{"compound": "ZnPdF6 (0001)/nickel titanate (0001) interface", "method": "r²SCAN+rVV10", "work per unit area to separate the interface into two free surfaces [J/m2]": 1.64, "d_min (film–substrate) [angstrom]": 2.03, "interfacial dipole [eV]": 3.30}
{"compound": "(1 0 0) tetragonal VNb2 surface", "space_group": "I4/mmm", "method": "DFT-r2SCAN", "WF [eV]": 3.67}
{"compound": "aluminum (111)/cesium dichloroiodide (0001) interface, coincidence cell 4", "method": "r²SCAN+rVV10", "remark": "this method failed a lab check: work of separation", "work per unit area to separate the interface into two free surfaces [J/m2]": 0.805}
{"compound": "actinium dihydride (111)/Ba2Bi2O5 (10-1) interface", "method": "r²SCAN+rVV10", "remark": "this method failed a lab check: work of separation", "work per unit area to separate the interface into two free surfaces [J/m2]": 2.37}
{"compound": "Fm-3m Ag(110) on Pnnm CaCl2(110), fit 4", "method": "r²SCAN+rVV10", "d_min (film–substrate) [angstrom]": 2.84, "interfacial dipole [eV]": -0.0800}
{"compound": "Co2MnSi (110)/potassium tantalate (110) interface", "method": "r²SCAN+rVV10", "remark": "this method failed a lab check: work of separation", "work per unit area to separate the interface into two free surfaces [J/m2]": 1.16}
{"compound": "tetragonal barium titanate (110)/yttrium scandate (001) junction", "method": "r²SCAN+rVV10 with HSE06 band edges", "valence-band offset (BaTiO3 minus YScO3) [eV]": -0.420, "conduction-band offset (BaTiO3 minus YScO3) [eV]": -3.44}
{"compound": "cadmium diphosphide (100)/potassium lutetium sulfide (10-14) junction", "method": "r²SCAN+rVV10 with HSE06 band edges", "valence-band offset (CdP2 minus KLuS2) [eV]": 0.975, "conduction-band offset (CdP2 minus KLuS2) [eV]": -0.190}
{"compound": "Sr3P4 (100)/Ba2BiSbO6 (11-20) junction", "method": "r²SCAN+rVV10 with HSE06 band edges", "valence-band offset (Sr3P4 minus Ba2BiSbO6) [eV]": 1.03, "conduction-band offset (Sr3P4 minus Ba2BiSbO6) [eV]": -0.167}
{"compound": "bcc tungsten (110)/palladium (110) interface", "method": "r²SCAN+rVV10", "work per unit area to separate the interface into two free surfaces [J/m2]": 5.14, "d_min (film–substrate) [angstrom]": 2.54, "junction contact potential [eV]": 0.0837}
{"compound": "P-3m1 MgBe2N2(10-11) on Pm-3m CsPbCl3(100)", "method": "r²SCAN+rVV10", "work per unit area to separate the interface into two free surfaces [J/m2]": 0.412, "d_min (film–substrate) [angstrom]": 2.65, "interfacial dipole [eV]": 0.0806}
{"compound": "AuSn4 (001)/potassium hexachloropalladate(IV) (111) interface", "method": "r²SCAN+rVV10", "remark": "this method failed a lab check: work of separation", "work per unit area to separate the interface into two free surfaces [J/m2]": 0.706}